{"formula": "RhWV2", "sg": "P4/mmm", "xc": "DFT-r2SCAN", "N(E) within ~0.4 eV of EF [states/eV per atom]": 1.036}